Simulation summary

| formula | symmetry | method | in-plane electron effective mass [m_0] | electron density-of-states effective mass [m_0] | effective density of states at the conduction band edge at 300 K [per cm³] | energy difference between the first and second conduction bands [eV] | hole mass [m_0] | effective mass of holes within the layers [m_0] |
|---|---|---|---|---|---|---|---|---|
| monoclinic RbMo2O2F9 | P2/c, monoclinic | r2SCAN+rVV10 | 18 | 17 | 1.8e+21 | 0.00 | 24 | 33 |
| monoclinic C8H7KO2Se | P21/c, monoclinic | r2SCAN+rVV10 | 26 | 14 | 1.4e+21 | 0.00 | 6.4 | 5.6 |